Simulation summary

We ran r2SCAN meta-GGA on ordered CdTe0.25Se0.75 (space group Pmm2, no. 25) and found that its volume per atom is 30.3 Å³ per atom.
When the ordered Mg0.8Zn0.2Se (30-4) surface (space group P2_1, no. 4) is calculated with r2SCAN meta-GGA, the E_surf is 0.48 J/m2.
We ran r2SCAN+rVV10 on the (12-30) surface of Nb3AsTe3 (space group P63/m) and found that its E_surf is 1.10 J/m2.
We ran r2SCAN meta-GGA on TaVC2 (space group R-3m) and found that its ρ is 10.49 g/cm³ and its DOS at the Fermi level is 0.353 per eV per atom.
When the (110) surface of LuRh3C (space group Pm-3m) is calculated with r2SCAN meta-GGA, the workfunction is 3.87 eV.
We ran r2SCAN meta-GGA on the Ir3TiMg2 (010) surface (space group Cmmm, no. 65) (remark: on the MgTiIr2 side of (010), next to Ir and Ti) and found that its r2SCAN dissociative adsorption energy of CH4 (adjacent fragments) is -0.81 eV.
When In8Ag8AsTe15 (space group C2, no. 5) is calculated with HSEsol, the volume per atom is 32.3 Å³ per atom.
We ran r2SCAN+rVV10 on an interstitial Al atom (Al_i) in hexagonal CdTe and found that its excess volume of the cell with one added Al atom over the pristine cell is 18.5 Å3 and its change in total magnetization of the cell upon insertion of one Al atom is 0.00 Bohr magnetons.